[HSE06] monoclinic Ga2O3, substitutional scandium on the gallium site, lowest-energy configuration for each charge state (remark: not checked against measurements): relaxation volume (charge 0) = 6.1 Å³, slope of the formation energy with tensile biaxial strain in the (001) plane (charge 0) = -104 meV/%, slope of the formation energy with tensile strain under uniaxial stress along [100] (charge 0) = -25 meV/%
[r2SCAN] TiAl3 in I4/mmm, bound C–vacancy pair, with the vacancy on the Ti site,, carbon with 4 Al and 1 Ti in its coordination shell (remark: rough, from a coarse k-mesh): relaxation volume = 0.9 Å³
[HSE06] bixbyite In2O3 in Ia-3, Fe on In's site, in its lowest form at each charge (remark: not checked against measurements): relaxation volume (charge +2, Fermi level at the valence band top) = -8.7 Å³, relaxation volume (charge +2, Fermi level at the conduction band bottom) = 3.2 Å³
[PBEsol] body-centered cubic Nb, silicon on a lattice site (remark: this method missed its lab check): relaxation volume = -5.4 Å³
[r2SCAN] cubic Y2O3 in Ia-3, substitutional fluorine on the oxygen site adjacent to substitutional fluorine on the oxygen site, lowest-energy configuration for each charge state (remark: not checked against measurements): relaxation volume (charge -1, Fermi level at the valence band top) = 10.1 Å³, relaxation volume (charge -1, Fermi level at the conduction band bottom) = 5.7 Å³
[RPBE] rock-salt TiC in Fm-3m, Au on Ti's site (remark: not checked against measurements): relaxation volume = 3.7 Å³, slope of the formation energy with tensile biaxial strain in the (001) plane = -83 meV/%, slope of the formation energy with tensile strain under uniaxial stress along [100] = -33 meV/%
[r2SCAN] fcc Ir in Fm-3m, Cu on Ir's site (remark: the same calculation in PBEsol missed its lab check): relaxation volume = -1.9 Å³, slope of the formation energy with tensile biaxial strain in the (111) plane = 66 meV/%, slope of the formation energy with tensile strain under uniaxial stress along [100] = 19 meV/%
[r2SCAN] BN in F-43m, substitutional carbon on the nitrogen site adjacent to a hydrogen interstitial defect, lowest-energy configuration for each charge state (remark: not checked against measurements): relaxation volume (charge 0) = 3.9 Å³, slope of the formation energy with tensile biaxial strain in the (001) plane (charge 0, minimum over orientations) = -181 meV/%, slope of the formation energy with tensile biaxial strain in the (001) plane (charge 0, maximum over orientations) = -134 meV/%, slope of the formation energy with tensile strain under uniaxial stress along [110] (charge 0, minimum over orientations) = -112 meV/%, slope of the formation energy with tensile strain under uniaxial stress along [110] (charge 0, maximum over orientations) = -68 meV/%
[HSE06] HfSiO4 in I4_1/amd, hydrogen interstitial defect adjacent to a hydrogen interstitial defect, lowest-energy configuration for each charge state (remark: not checked against measurements): relaxation volume (charge 0) = 3.5 Å³, slope of the formation energy with tensile biaxial strain in the (001) plane (charge 0) = -111 meV/%, slope of the formation energy with tensile strain under uniaxial stress along [100] (charge 0) = -53 meV/%
[HSE06] wurtzite ZnO in P63mc, interstitial K, in the lowest form on its migration path (remark: a rival form or path lies close; not checked against measurements): relaxation volume (charge +1, Fermi level at the valence band top) = 21.2 Å³, relaxation volume (charge +1, Fermi level at the conduction band bottom) = 23.8 Å³
[r2SCAN] hexagonal close-packed Ru, zinc on a lattice site adjacent to a monovacancy, lowest-energy state along the hop path (remark: a rival form or path lies close; the same calculation in PBEsol missed its lab check): relaxation volume = -3.7 Å³
[r2SCAN] HfZrO4 in Pc, substitutional silicon on the hafnium site adjacent to an oxygen self-interstitial, ordered alloy, lowest-energy configuration for each charge state (remark: not checked against measurements): relaxation volume (charge 0) = 4.2 Å³, slope of the formation energy with tensile biaxial strain in the (001) plane (charge 0) = -200 meV/%, slope of the formation energy with tensile strain under uniaxial stress along [100] (charge 0) = -41 meV/%
[HSE06] beta-Si3N4, nitrogen self-interstitial, lowest-energy configuration for each charge state (remark: not checked against measurements): relaxation volume (charge +1, Fermi level at the valence band top) = 11.9 Å³, relaxation volume (charge +1, Fermi level at the conduction band bottom) = 14.1 Å³, slope of the formation energy with tensile biaxial strain in the (001) plane (charge +1, Fermi level at the valence band top) = -425 meV/%, slope of the formation energy with tensile strain under uniaxial stress along [100] (charge +1, Fermi level at the valence band top, minimum over orientations) = -166 meV/%, slope of the formation energy with tensile strain under uniaxial stress along [100] (charge +1, Fermi level at the valence band top, maximum over orientations) = -50 meV/%
[r2SCAN] Cu in Fm-3m, fluorine on a lattice site (remark: another form has nearly the same energy): relaxation volume (216-site supercell) = 1.3 Å³, distance from the defect atom to the nearest Cu atom = 2.31 Å, displacement of the F defect atom from the center of its site = 0.39 Å, Bader charge of the F defect atom = -0.75 e
[HSE06] monoclinic ZrO2 in P21/c, interstitial Hf, in the lowest form on its migration path (remark: a rival form or path lies close; not checked against measurements): relaxation volume (charge +4, Fermi level at the valence band top) = 21.9 Å³, relaxation volume (charge +4, Fermi level at the conduction band bottom) = 19.6 Å³
[DD-r²SCAN] 4H-SiC, fluorine interstitial defect adjacent to a fluorine interstitial defect, lowest-energy configuration for each charge state (remark: not checked against measurements): relaxation volume (charge 0) = 16.9 Å³, slope of the formation energy with tensile biaxial strain in the (001) plane (charge 0) = -542 meV/%, slope of the formation energy with tensile strain under uniaxial stress along [100] (charge 0, minimum over orientations) = -287 meV/%, slope of the formation energy with tensile strain under uniaxial stress along [100] (charge 0, maximum over orientations) = -88 meV/%